| Crystal | Space group | System | Theory | net Bader charge of one gallium atom located 4.7 Å from the centre of the defect [e] | net Bader charge of one oxygen atom located 5.1 Å from the centre of the defect [e] | net Bader charge of one oxygen atom located 5.3 Å from the centre of the defect [e] |
|---|---|---|---|---|---|---|
| InGaZnO4 | P2/m | interstitial F next to interstitial H, Ga and Zn ordered in rows, charge 0 | r2SCAN | 1.91 | -1.31 | -1.31 |